Relaxed structures from a DFT study of Ru substituting for Sc at the Σ3 (112)[1-10] symmetric tilt grain boundary in L12 Al3Sc

They can include metastable forms and reference structures, such as a clean host or a free molecule. Learned potentials proposed many of the starting structures, and made any amorphous part.

A slab (Al180RuSc59, net moment 0.8 μB), relaxed in r2SCAN with the first 40 atoms held:
240
Lattice="11.5587 7.0782 0 -11.5587 7.0782 0 0 0 37.88" pbc="T T F"
Sc -2.837 4.815 17.928
Sc 2.929 4.818 17.918
Sc -2.837 11.892 17.928
Sc 2.929 11.896 17.918
Al -5.735 4.847 17.97
Al 0.047 4.75 18.023
Al 5.824 4.847 17.97
Al 0.047 11.828 18.023
Al -9.948 7.14 18.99
Al -1.516 7.138 18.99
Al 1.611 7.14 18.99
Al 10.043 7.139 18.99
Al -7.164 7.185 18.992
Al -4.304 7.18 18.992
Al 4.395 7.185 18.992
Al 7.255 7.18 18.992
Sc 0.047 2.251 20.009
Sc 0.047 9.329 20.009
Al -7.126 4.617 20.231
Al -4.346 4.615 20.234
Al 4.433 4.617 20.231
Al 7.213 4.615 20.234
Al -1.445 4.704 20.295
Al 1.534 4.707 20.292
Al -1.445 11.782 20.295
Al 1.534 11.785 20.292
Sc -2.911 2.212 20.728
Sc 2.998 2.212 20.741
Al -5.736 9.197 20.747
Al 5.823 9.198 20.747
Sc -2.911 9.29 20.728
Sc 2.998 9.29 20.741
Al -7.139 6.947 21.748
Al 4.42 6.946 21.748
Al -10.132 7.026 21.709
Al -1.352 7.026 21.714
Al 1.427 7.026 21.709
Al 10.207 7.026 21.714
Al -4.331 6.947 21.751
Al 7.228 6.947 21.751
Al -2.562 7.116 6.484
Al 8.997 7.116 6.485
Al 0.108 0.63 6.585
Al 0.107 7.708 6.585
Al -5.501 7.11 6.701
Al 6.056 7.11 6.701
Al 1.718 2.565 7.124
Al 1.718 9.644 7.124
Al -1.657 2.515 7.182
Al -7.132 9.401 7.236
Al 4.427 9.4 7.236
Al -1.658 9.593 7.182
Al -4.277 9.435 7.282
Al 7.282 9.434 7.282
Sc -0.049 4.977 7.475
Sc -0.049 12.055 7.475
Al -5.76 4.739 7.984
Al 5.799 4.739 7.983
Sc 3.022 4.82 8.02
Sc 3.022 11.898 8.019
Sc -2.984 4.816 8.107
Sc -2.984 11.895 8.107
Al -10.012 7.202 8.794
Al 1.546 7.202 8.794
Al -7.166 7.206 8.937
Al -1.417 7.204 8.917
Al 4.392 7.206 8.938
Al 10.142 7.204 8.918
Al -4.237 7.225 9.043
Al 7.322 7.224 9.043
Sc 0.057 2.498 9.683
Al 2.95 2.456 9.707
Al 2.95 9.534 9.706
Sc 0.057 9.576 9.683
Al -2.845 2.46 9.78
Sc -5.725 9.546 9.847
Al -2.845 9.538 9.781
Sc 5.834 9.546 9.846
Al -1.358 4.87 10.49
Al 1.458 4.877 10.46
Al -1.358 11.948 10.491
Al 1.458 11.956 10.46
Al -7.194 4.842 10.57
Al -4.293 4.839 10.613
Al 4.364 4.842 10.571
Al 7.266 4.84 10.614
Al 0.062 0.14 11.38
Sc -8.629 7.207 11.43
Al 0.062 7.218 11.38
Sc 2.929 7.207 11.43
Al -5.74 7.195 11.454
Sc -2.832 7.193 11.476
Al 5.819 7.195 11.454
Sc 8.727 7.193 11.477
Al 1.485 2.497 12.232
Al 1.485 9.575 12.231
Al -1.378 2.487 12.254
Al -7.185 9.549 12.298
Al -4.283 9.548 12.312
Al 4.374 9.549 12.297
Al 7.276 9.548 12.313
Al -1.378 9.566 12.254
Sc -5.737 4.84 13.09
Al -2.827 4.826 13.088
Al 2.92 4.835 13.066
Sc 5.822 4.84 13.091
Sc 0.05 4.855 13.052
Al -2.827 11.904 13.089
Sc 0.05 11.933 13.053
Al 2.92 11.913 13.066
Al -10.071 7.218 13.93
Al -7.194 7.213 13.938
Al -1.385 7.216 13.943
Al 1.487 7.218 13.93
Al 4.364 7.213 13.938
Al 10.173 7.216 13.944
Al -4.278 7.213 13.951
Al 7.28 7.213 13.952
Sc -2.842 2.479 14.848
Al 0.047 2.481 14.799
Sc 2.936 2.484 14.834
Al -5.735 9.572 14.821
Sc -2.842 9.557 14.847
Al 0.047 9.559 14.799
Sc 2.936 9.562 14.834
Al 5.824 9.573 14.82
Al -7.186 4.87 15.548
Al 1.477 4.853 15.547
Al 4.372 4.87 15.548
Al 1.477 11.931 15.547
Al -1.383 4.849 15.555
Al -4.281 4.867 15.556
Al 7.277 4.867 15.556
Al -1.384 11.928 15.555
Sc -5.735 7.219 16.415
Sc 5.824 7.219 16.416
Sc 0.046 0.117 16.476
Al -8.611 7.219 16.455
Al -2.857 7.215 16.464
Sc 0.047 7.195 16.475
Al 2.948 7.219 16.455
Al 8.702 7.215 16.464
Al -1.448 2.395 17.455
Al 1.544 2.396 17.451
Al -1.448 9.473 17.454
Al 1.544 9.474 17.451
Al -7.156 9.506 17.56
Al -4.309 9.504 17.573
Al 4.402 9.507 17.561
Al 7.251 9.503 17.576
Al -2.857 4.571 22.63
Al 2.94 4.577 22.623
Al -2.856 11.662 22.62
Sc 0.05 11.694 22.649
Al 2.947 11.655 22.622
Sc -5.736 4.565 22.663
Sc 0.043 4.616 22.657
Sc 5.816 4.565 22.653
Al -1.383 2.225 23.296
Al 1.463 2.221 23.294
Al -4.293 9.278 23.339
Al -1.379 9.299 23.277
Al 1.468 9.296 23.288
Al -7.178 9.279 23.351
Al 4.384 9.283 23.358
Al 7.269 9.283 23.357
Sc -8.633 6.973 24.239
Al -5.732 6.961 24.237
Al 0.037 6.979 24.227
Sc 2.931 6.974 24.239
Al 5.827 6.971 24.232
Al 0.036 14.068 24.221
Sc -2.843 6.959 24.251
Sc 8.715 6.982 24.267
Al -7.18 4.609 25.122
Al -4.29 4.607 25.122
Al -1.402 4.609 25.11
Al 1.488 4.613 25.112
Al 4.377 4.614 25.11
Al 7.261 4.623 25.081
Al -1.396 11.702 25.07
Al 1.492 11.692 25.101
Al -2.842 9.314 25.841
Sc 0.036 9.329 25.837
Al -2.842 2.249 25.924
Al 2.935 2.241 25.929
Sc 0.038 2.252 25.873
Sc -5.726 9.322 25.855
Al 2.93 9.32 25.93
Sc 5.832 9.322 25.892
Al -10.112 6.973 26.732
Al -7.141 6.958 26.724
Al 1.447 6.961 26.722
Al 4.419 6.968 26.736
Al -4.293 6.956 26.791
Al -1.396 6.959 26.788
Al 7.269 6.971 26.798
Al 10.158 6.974 26.792
Sc -2.842 11.65 27.511
Sc -2.843 4.604 27.604
Sc 2.946 4.628 27.632
Al 5.839 4.596 27.615
Al 0.031 11.674 27.604
Sc 2.919 11.707 27.634
Al -5.724 4.59 27.665
Al 0.036 4.59 27.656
Al -4.315 9.298 28.322
Al -1.373 9.293 28.322
Al 1.417 9.348 28.432
Al -7.109 9.351 28.433
Al -1.366 2.246 28.476
Al 1.461 2.28 28.464
Al 7.239 9.319 28.481
Al 4.406 9.357 28.465
Al -8.617 7.126 28.982
Al 2.923 7.121 28.984
Al 8.713 6.87 29.33
Sc -5.782 6.945 29.364
Sc 0.094 6.942 29.358
Sc 5.777 6.941 29.37
Sc 0.091 14.018 29.365
Al -2.841 7 29.526
Al 7.328 4.559 30.116
Al -1.462 11.633 30.112
Al 4.603 4.448 30.208
Al -7.076 4.476 30.199
Al -4.28 4.548 30.222
Al 1.394 4.482 30.196
Al -1.401 4.55 30.217
Ru -2.847 9.498 30.235
Al 1.261 11.525 30.203
Sc -2.84 2.124 30.933
Sc 3.041 2.099 30.925
Al 0.044 2.326 30.941
Sc 2.833 9.18 30.925
Al -5.438 9.361 30.91
Al -0.25 9.358 30.906
Al 5.828 9.402 30.947
Al -8.706 6.188 31.373
Al 3.017 6.193 31.377

A slab (Al180RuSc59, net moment 0.8 μB), relaxed in r2SCAN with the first 40 atoms held:
240
Lattice="11.5587 7.0782 0 -11.5587 7.0782 0 0 0 37.88" pbc="T T F"
Sc -2.837 4.815 17.928
Sc 2.929 4.818 17.918
Sc -2.837 11.892 17.928
Sc 2.929 11.896 17.918
Al -5.735 4.847 17.97
Al 0.047 4.75 18.023
Al 5.824 4.847 17.97
Al 0.047 11.828 18.023
Al -9.948 7.14 18.99
Al -1.516 7.138 18.99
Al 1.611 7.14 18.99
Al 10.043 7.139 18.99
Al -7.164 7.185 18.992
Al -4.304 7.18 18.992
Al 4.395 7.185 18.992
Al 7.255 7.18 18.992
Sc 0.047 2.251 20.009
Sc 0.047 9.329 20.009
Al -7.126 4.617 20.231
Al -4.346 4.615 20.234
Al 4.433 4.617 20.231
Al 7.213 4.615 20.234
Al -1.445 4.704 20.295
Al 1.534 4.707 20.292
Al -1.445 11.782 20.295
Al 1.534 11.785 20.292
Sc -2.911 2.212 20.728
Sc 2.998 2.212 20.741
Al -5.736 9.197 20.747
Al 5.823 9.198 20.747
Sc -2.911 9.29 20.728
Sc 2.998 9.29 20.741
Al -7.139 6.947 21.748
Al 4.42 6.946 21.748
Al -10.132 7.026 21.709
Al -1.352 7.026 21.714
Al 1.427 7.026 21.709
Al 10.207 7.026 21.714
Al -4.331 6.947 21.751
Al 7.228 6.947 21.751
Al -2.56 7.115 6.483
Al 8.998 7.115 6.483
Al 0.108 0.63 6.585
Al 0.108 7.708 6.586
Al -5.495 7.109 6.699
Al 6.066 7.108 6.699
Al 1.718 2.565 7.125
Al 1.718 9.643 7.125
Al -1.658 2.514 7.182
Al -7.132 9.401 7.236
Al 4.427 9.401 7.236
Al -1.658 9.592 7.183
Al -4.278 9.436 7.282
Al 7.281 9.436 7.282
Sc -0.05 4.977 7.474
Sc -0.05 12.055 7.475
Al -5.761 4.739 7.982
Al 5.797 4.739 7.982
Sc 3.021 4.82 8.02
Sc 3.021 11.898 8.02
Sc -2.985 4.817 8.106
Sc -2.985 11.895 8.106
Al -10.013 7.202 8.794
Al 1.546 7.202 8.795
Al -7.166 7.206 8.936
Al -1.417 7.205 8.917
Al 4.393 7.206 8.935
Al 10.142 7.205 8.917
Al -4.237 7.226 9.044
Al 7.322 7.226 9.044
Sc 0.057 2.499 9.682
Al 2.95 2.456 9.707
Al 2.95 9.534 9.707
Sc 0.057 9.577 9.682
Al -2.844 2.46 9.78
Sc -5.725 9.546 9.846
Al -2.844 9.539 9.78
Sc 5.834 9.546 9.846
Al -1.358 4.87 10.49
Al 1.458 4.878 10.46
Al -1.358 11.948 10.49
Al 1.458 11.956 10.461
Al -7.194 4.842 10.571
Al -4.292 4.84 10.614
Al 4.365 4.842 10.57
Al 7.266 4.84 10.613
Al 0.062 0.14 11.38
Sc -8.629 7.207 11.429
Al 0.062 7.218 11.38
Sc 2.93 7.207 11.429
Al -5.74 7.196 11.454
Sc -2.832 7.194 11.477
Al 5.819 7.196 11.454
Sc 8.727 7.194 11.477
Al 1.485 2.497 12.232
Al 1.485 9.575 12.232
Al -1.378 2.488 12.253
Al -7.184 9.549 12.297
Al -4.283 9.548 12.312
Al 4.374 9.549 12.297
Al 7.276 9.549 12.312
Al -1.378 9.566 12.254
Sc -5.737 4.841 13.09
Al -2.827 4.826 13.088
Al 2.92 4.835 13.066
Sc 5.821 4.841 13.09
Sc 0.05 4.855 13.052
Al -2.827 11.904 13.089
Sc 0.05 11.933 13.052
Al 2.92 11.914 13.066
Al -10.071 7.218 13.929
Al -7.194 7.214 13.937
Al -1.385 7.216 13.943
Al 1.487 7.218 13.929
Al 4.365 7.213 13.937
Al 10.174 7.216 13.943
Al -4.278 7.213 13.951
Al 7.28 7.213 13.951
Sc -2.842 2.479 14.847
Al 0.047 2.481 14.799
Sc 2.936 2.484 14.835
Al -5.735 9.572 14.82
Sc -2.842 9.558 14.847
Al 0.047 9.559 14.799
Sc 2.936 9.562 14.835
Al 5.824 9.572 14.821
Al -7.186 4.87 15.547
Al 1.477 4.853 15.547
Al 4.373 4.87 15.548
Al 1.477 11.931 15.547
Al -1.383 4.85 15.555
Al -4.281 4.867 15.556
Al 7.277 4.867 15.556
Al -1.383 11.928 15.555
Sc -5.735 7.219 16.415
Sc 5.824 7.219 16.415
Sc 0.047 0.117 16.476
Al -8.611 7.219 16.455
Al -2.857 7.216 16.465
Sc 0.046 7.195 16.475
Al 2.947 7.219 16.455
Al 8.702 7.216 16.465
Al -1.448 2.396 17.455
Al 1.544 2.396 17.451
Al -1.448 9.473 17.455
Al 1.543 9.474 17.451
Al -7.157 9.506 17.561
Al -4.309 9.504 17.575
Al 4.402 9.506 17.562
Al 7.251 9.504 17.574
Al -2.857 4.578 22.626
Al 2.945 4.571 22.622
Al -2.856 11.653 22.627
Al 2.943 11.654 22.62
Sc -5.737 4.567 22.661
Sc 0.044 4.615 22.652
Sc 5.823 4.564 22.656
Sc 0.043 11.695 22.653
Al -1.382 2.222 23.291
Al 1.469 2.222 23.291
Al -1.382 9.296 23.285
Al 1.461 9.295 23.283
Al 4.387 9.278 23.349
Al -7.177 9.285 23.358
Al -4.291 9.28 23.355
Al 7.267 9.278 23.352
Sc -8.628 6.975 24.235
Al -5.732 6.971 24.242
Al 0.032 6.977 24.227
Sc 2.928 6.966 24.23
Al 5.83 6.962 24.241
Al 0.037 14.067 24.22
Sc -2.854 6.968 24.268
Sc 8.725 6.971 24.256
Al -7.179 4.615 25.102
Al -4.296 4.612 25.118
Al -1.406 4.609 25.1
Al 1.487 4.612 25.099
Al 4.382 4.61 25.107
Al 7.272 4.61 25.109
Al -1.395 11.694 25.096
Al 1.488 11.695 25.087
Sc 0.034 9.321 25.846
Al -2.839 2.238 25.905
Al 2.932 2.247 25.913
Sc 0.038 2.251 25.855
Sc -5.724 9.328 25.887
Al -2.842 9.314 25.909
Al 2.925 9.327 25.861
Sc 5.832 9.315 25.88
Al -10.115 6.971 26.727
Al -7.135 6.97 26.739
Al 1.462 6.964 26.734
Al 4.396 6.959 26.741
Al -4.305 6.963 26.831
Al -1.424 6.959 26.773
Al 7.299 6.955 26.773
Al 10.177 6.966 26.803
Sc -2.859 4.564 27.586
Al 0.027 4.583 27.635
Sc 2.944 4.637 27.593
Sc -2.82 11.644 27.566
Sc 2.929 11.707 27.573
Al -5.743 4.59 27.678
Al 5.849 4.586 27.673
Al 0.056 11.663 27.652
Al 1.451 9.318 28.336
Al 4.405 9.323 28.327
Al 1.439 2.319 28.442
Al -1.362 9.306 28.428
Al 7.252 9.302 28.436
Al -7.122 9.387 28.445
Al -1.367 2.226 28.46
Al -4.29 9.303 28.479
Al -8.629 7.157 28.959
Al 2.875 6.994 29.181
Al 8.78 6.856 29.33
Sc 0 6.954 29.288
Sc 5.86 6.957 29.28
Al -2.896 6.865 29.356
Sc -5.833 6.968 29.445
Sc 0.146 14.032 29.408
Al -7.218 4.446 30.235
Al -4.366 4.516 30.217
Al -1.427 4.57 30.201
Al 1.476 4.606 30.196
Al 7.351 4.577 30.18
Al 1.534 11.535 30.238
Al -1.298 11.591 30.183
Ru 2.954 9.279 30.292
Al 4.354 4.728 30.384
Sc -2.879 2.126 30.893
Sc 2.941 2.191 30.902
Al 0.021 2.424 30.93
Sc -2.741 9.216 30.911
Al 0.252 9.299 30.915
Al 5.704 9.348 30.891
Al -5.709 9.548 30.939
Al -8.603 6.382 31.372
Al 4.004 7.372 31.537
